film of Os(0001) on Ti-terminated PbTiO3(100) | r2SCAN+rVV10 | interfacial distance 2.10 Å
film of TiN(001) on corundum-structured Al2O3(0001) | r2SCAN+rVV10 | interfacial distance 2.18 Å
film of Sc(0001) on KMgF3(110) | r2SCAN+rVV10 | interfacial distance 1.52 Å
film of Ir(001) on LaInO3(001) | r2SCAN+rVV10 | interfacial distance 1.52 Å
film of Ni(001) on Sr2TiO4(001) | r2SCAN+rVV10 | interfacial distance 2.36 Å
film of Al3Sc(111) on Al-terminated LiAlO2(101) | r2SCAN+rVV10 | interfacial distance 1.79 Å
film of W(110) on baddeleyite-structured HfO2(001) | r2SCAN+rVV10 | interfacial distance 1.47 Å
film of CuAu(101) on polar orthorhombic hafnia-structured HfO2(100) | r2SCAN+rVV10 | interfacial distance 2.01 Å
film of Ir(111) on baddeleyite-structured ZrO2(001) | r2SCAN+rVV10 | interfacial distance 1.96 Å
Ni(111) on CuAlO2(01−12) (delafossite structure) | r2SCAN+rVV10 | interfacial distance 2.00 Å
Al3Sc(111) on AlF3(11−20) (rhombohedral trifluoride structure) | r2SCAN+rVV10 | interfacial distance 2.05 Å
film of Rh(001) on Y2SiO5(001) | r2SCAN+rVV10 | interfacial distance 2.03 Å
film of La(001) on YOF(0001) | r2SCAN+rVV10 | interfacial distance 2.39 Å
film of Pt(001) on LaGaO3(120) | r2SCAN+rVV10 | interfacial distance 1.85 Å
V(110) on Sc2O3(110) (bixbyite structure) | r2SCAN+rVV10 | interfacial distance 1.66 Å
Ir(001) on WO3(−101) (monoclinic tungsten trioxide structure) | r2SCAN+rVV10 | interfacial distance 1.57 Å